Calculated properties

Q: What does binary-encounter-Bethe (BEB) theory on G0W0 levels//ωB97X-D3(BJ) give for gaseous Te(iPr) (name: isopropyltellurium) (remark: not checked against measurements; a structure keeps a stray imaginary mode)?
A: The total electron impact ionisation cross-section at 8 eV is 0.0370 Å², the total electron impact ionisation cross-section at 10 eV is 0.863 Å², the total electron impact ionisation cross-section at 12 eV is 2.03 Å², the total electron impact ionisation cross-section at 15 eV is 3.93 Å², the total electron impact ionisation cross-section at 20 eV is 7.29 Å² and the total electron impact ionisation cross-section at 30 eV is 11.7 Å².

Task: estimate the binary-encounter-Bethe (BEB) theory on G0W0 levels//ωB97X-D3(BJ) result for gaseous IrCp(CO)(CNMe) (name: carbonyl(cyclopentadienyl)(methyl isocyanide)iridium) (remark: not checked against measurements).
Answer: total electron impact ionisation cross-section at 8 eV 0.457 Å², total electron impact ionisation cross-section at 10 eV 1.80 Å², total electron impact ionisation cross-section at 12 eV 3.62 Å², total electron impact ionisation cross-section at 15 eV 6.81 Å², total electron impact ionisation cross-section at 20 eV 13.0 Å² and total electron impact ionisation cross-section at 30 eV 21.8 Å²

Q: What does binary-encounter-Bethe (BEB) theory on G0W0 levels//ωB97X-D3(BJ) give for gaseous FeH(CO)3 (name: tricarbonylhydridoiron) (remark: not checked against measurements)?
A: The total electron impact ionisation cross-section at 8 eV is 0.00369 Å², the total electron impact ionisation cross-section at 10 eV is 0.296 Å², the total electron impact ionisation cross-section at 12 eV is 0.842 Å², the total electron impact ionisation cross-section at 15 eV is 1.66 Å², the total electron impact ionisation cross-section at 20 eV is 3.90 Å² and the total electron impact ionisation cross-section at 30 eV is 7.95 Å².

Q: What does binary-encounter-Bethe (BEB) theory on G0W0 levels//ωB97X-D3(BJ) give for gaseous Pt(CO)2(py) (name: dicarbonyl(pyridine)platinum) (remark: not checked against measurements)?
A: The total electron impact ionisation cross-section at 8 eV is 0.00889 Å², the total electron impact ionisation cross-section at 10 eV is 1.01 Å², the total electron impact ionisation cross-section at 12 eV is 2.57 Å², the total electron impact ionisation cross-section at 15 eV is 5.17 Å², the total electron impact ionisation cross-section at 20 eV is 10.6 Å² and the total electron impact ionisation cross-section at 30 eV is 18.7 Å².